DFT results

We ran r2SCAN ΔSCF on r2SCAN+rVV10 geometries on a C atom (bonded to H and 2 C; one of 2 alike) of intact adsorbed MgCp2 on bare Ge(100), with buckled dimers (p(2×2)) (coverage 0.78 per nm²) (remark: not checked against measurements; partly dissociated, with a bond stretched by over 18%; less sure, as electrons probably drifted into a level that the hole pulls down) and found that its core-level C 1s binding-energy shift (relative to C bonded to H, 2 C and Mg in gaseous MgCp2) is -1.07 eV and its final-state (screening) part of the C 1s shift (relative to C bonded to H, 2 C and Mg in gaseous MgCp2) is -2.17 eV. When a C atom (bonded to 3 H and C; one of 2 alike) of intact adsorbed acetylacetone (enol) on hydroxylated hexagonal La2O3(0001), with 10.0 OH per nm² (coverage 0.83 per nm²) is calculated with r2SCAN ΔSCF on r2SCAN+rVV10 geometries (remark: not checked against measurements; one of several forms of this termination; the surface is metastable, as it has a lower form; at best metastable, as a reacted form is lower; a bond of the surface opens; a little less sure, as it converged slowly), the core-level C 1s binding-energy shift (relative to C bonded to 3 H and C in gaseous Hacac, a mean over 2 such atoms) is -2.42 eV and the final-state (screening) part of the C 1s shift (relative to C bonded to 3 H and C in gaseous Hacac, a mean over 2 such atoms) is -1.25 eV.